PBEsol on HSE06 geometries gives Fe on Ga's site next to a vacancy of N in wurtzite GaN (space group P63mc) (charge +1, spin 5/2, about Cs symmetry, nucleus: Ga with 3 N at 1.93 to 1.94 Å, 3.21 Å from the atom with the most spin, mean of 2 alike) a ⁶⁹Ga nuclear quadrupole coupling eQV_zz/h of 48.0 MHz and a net unpaired spin inside the atomic Voronoi polyhedron of 0.054 electrons.
r²SCAN on HSE06 geometries gives a vacancy of Ga in beta-Ga2O3 (space group C2/m) (charge +2, spin 3/2, on the Ga site with 4 O at a mean 1.84 Å, about C1 symmetry, nucleus: Ga with 4 O at 1.83 to 1.87 Å, 6.17 Å from the atom with the most spin, mean of 2 alike) (remark: a lower, rearranged state exists; the state is in doubt; the ground state is unsure) a ⁶⁹Ga nuclear quadrupole coupling eQV_zz/h of -21.3 MHz and a net unpaired spin inside the atomic Voronoi polyhedron of -0.004 electrons.